Computed values

A copper substitutional on boron in BN [F-43m] (net charge: -1, unpaired electrons: 1) was studied in DFT (r2SCAN) (remark: rough, as its electronic state depends on the k-points), where its d(Cu–N) for the 4 closest N atoms equals 1.81 angstrom.